Task: estimate the HSE06-D3(BJ)//r2SCAN+rVV10 with a ωB97M-V cluster correction result for the etch step (*O)Si(OH)3 + H2O(g) + H2O(g) → *OH + H2O(g) + Si(OH)4(g) (H2O breaking the last Si-O back bond, with a second H2O as the proton's relay; once the site has reacted with 2 H2O) on amorphous SiO2 with a surface OH concentration of 4.1 × 10¹⁴ cm⁻² (at the Si that starts bonded to O at 1.61, O at 1.61, O at 1.63 and O at 1.65 Å, whose 1.63 Å bond breaks, 1.45 nm² cell) (remark: not checked against measurements; one patch of a glass that a learned potential made; one site of one small amorphous model; the surface is metastable, as it has a lower form).
Answer: co-adsorption energy of both molecules before reaction (negative if bound) -1.33 eV, reaction energy (from the separated reactants to the separated products) 0.73 eV, reaction energy (from the separated reactants to the adsorbed products, before desorption) -0.76 eV and desorption energy of both gaseous products 1.49 eV

Task: estimate the RPBE//r2SCAN+rVV10 result for the etch step (*O)2(*SiH)SiF + HF(g) + H2O(g) → (*O)(*SiH)SiF2 + *OH + H2O(g) (HF breaking the Si-O back bond, with H2O as the proton's relay; O inserted in two of its back bonds) on (2×1)-reconstructed Si(100) surface with each dimer atom capped by a single H (1.18 nm² cell) (remark: not checked against measurements).
Answer: co-adsorption energy of both molecules before reaction (negative if bound) -0.18 eV, reaction energy (from the separated reactants to the separated products) -0.25 eV, reaction energy (from the separated reactants to the adsorbed products, before desorption) -0.15 eV and desorption energy of the gaseous product -0.10 eV